First-principles data

## NaCl-type PuAs, (110) surface plane, t_film = 12.2 Å
PET-OMat-S (machine-learned potential) results
surface energy: 1.25 J/m²

## In3NP2 (space group Imm2), (100) surface, 7.9 Å film
r²SCAN results
surface energy: 0.74 J/m²

## Rb3NiO2 (space group P42/mnm, No. 136), (100) surface plane, t_film = 12.5 Å
HSE results
remark: doubtful: it includes the strain energy of another functional's geometry
surface energy: 0.44 J/m²

## Pd6SiSb2 (space group P-62m, No. 189), (10-10) surface plane, t_film = 18.1 Å
r²SCAN results
surface energy: 0.84 J/m²

## Ni2AgIn2 (space group P3m1, No. 156), (11-20) surface plane, t_film = 8.6 Å
LDA results
remark: doubtful: it includes the strain energy of another functional's geometry
surface energy: 1.31 J/m²

## Cu8Se (space group I4/mmm), (100) surface, 15.6 Å film
optPBE-vdW results
remark: doubtful: it includes the strain energy of another functional's geometry
surface energy: 0.93 J/m²

## Pt3Pd7 (space group C2/m, No. 12), (100) surface plane, t_film = 13.7 Å
LDA results
remark: doubtful: it includes the strain energy of another functional's geometry
surface energy: 2.53 J/m²

## ZnP2 (space group Pna21, No. 33), (010) surface plane, t_film = 7.6 Å
PET-MAD-S 1.6 (machine-learned potential) results
surface energy: 1.21 J/m²

## Mg2Tl (space group P-62m, No. 189), (10-10) surface plane, t_film = 21.1 Å
GGA-PBEsol results
surface energy: 0.66 J/m²

## Sc4HfRu (space group P4/mmm, No. 123), (110) surface plane, t_film = 6.8 Å
MS-B86bl results
remark: doubtful: it includes the strain energy of another functional's geometry
surface energy: 1.45 J/m²

## Cd2HgSeTe2 (space group Cmc21), (010) surface, 3.9 Å film
TM results
remark: doubtful: it includes the strain energy of another functional's geometry
surface energy: 0.23 J/m²

## Rh2Co (space group P-3m1), (10-10) surface, 9.1 Å film
HSE results
remark: doubtful: it includes the strain energy of another functional's geometry
surface energy: 2.11 J/m²